crystal & case & functional & remark & result \\
\hline
reaction Ru(acac)2(CO)2* → Ru(acac)2(CO)* + CO* on Ru(0001) & acac: acetylacetonate & rev-vdW-DF2 & this method puts whole depositions too far uphill & ΔE of reaction with adsorbates at infinite separation -1.41 eV \\
dissociation of adsorbed AlH$_{2}$(acac) into adsorbed AlH$_{2}$ and adsorbed acetylacetonate on the (110) surface of Mo & acac: acetylacetonate & optB88-vdW//rev-vdW-DF2 & this method puts whole depositions too far uphill & ΔE of reaction with adsorbates at infinite separation 0.17 eV \\
a-SiO$_{2}$ with a surface Si-CH$_{3}$ concentration of 4.1 × 10¹⁴ cm⁻² & etch step (*O)2Si(CH3)2 + HF(g) + H2O(g) → (*O)SiF(CH3)2 + *OH + H2O(g) (HF breaking the Si-O back bond, with H2O as the proton's relay), attack on the 1.65 Å bond of the Si with pre-reaction bonds to O (1.64, 1.65 Å) and C (1.84, 1.85 Å), in a cell of 1.45 nm² & HSE06-D3(BJ)//r2SCAN+rVV10 with a ωB97M-V cluster correction & not checked against measurements; may include the release of crowding strain; one patch of a glass that a learned potential made; one site of one small amorphous model & E$_{rxn}$ (non-interacting products minus non-interacting reactants) -0.63 eV; relative energy of the adsorbed product state (separated reactants = 0) -0.82 eV \\